hexagonal RuWNbC (No. 187) by SCAN → heat of formation -0.2 eV atom⁻¹
monoclinic Al₃Ta₂ (No. 12) by GGA-PBEsol → heat of formation -0.2 eV atom⁻¹; vs experiment: Al3Ta2 (phase not stated): formation enthalpy -94.6 kJ/mol (298 K, Knudsen effusion mass spectrometry)
tetragonal GaZn₂Sc (No. 123) by r²SCAN → heat of formation -0.4 eV atom⁻¹
tetragonal RbCs₃N₆Br₂ (No. 75) by PET-OMat-S (machine-learned potential) → heat of formation -0.8 eV atom⁻¹
orthorhombic AgLiAu₆ (No. 65) by vdW-DF-cx → heat of formation -0.2 eV atom⁻¹
tetragonal BaCs₂H₄ (No. 139) by TPSS → heat of formation -0.3 eV atom⁻¹
Cd3ZnSe4 (P-43m) by r²SCAN → heat of formation -0.8 eV atom⁻¹
trigonal TaSnMnS₆ (No. 156) by r²SCAN+rVV10 → heat of formation -0.9 eV atom⁻¹
tetragonal GaCd₂AgSe₄ (No. 121) by LDA → heat of formation -0.4 eV atom⁻¹
hexagonal LaKPo₂ (No. 194) by r²SCAN → heat of formation -1.5 eV atom⁻¹
monoclinic Cu₂AgIr (No. 10) by r²SCAN → heat of formation 0.2 eV atom⁻¹
rhombohedral SrTlBr₃ (No. 161) by GGA-PBEsol → heat of formation -1.7 eV atom⁻¹
rhombohedral Ga₃InP₂Sb₂ (No. 160) by GGA-PBEsol → heat of formation -0.1 eV atom⁻¹
tetragonal In₂La₄CaSrN₂ (No. 139) by HSE → heat of formation -0.9 eV atom⁻¹
Mg2OS (I-42d) by MACE-MPA-0 (machine-learned potential) → heat of formation -2.0 eV atom⁻¹
rhombohedral HgNa₄Sb₂ (No. 166) by PET-OMAD-S+D3(BJ) (machine-learned potential) → heat of formation -0.3 eV atom⁻¹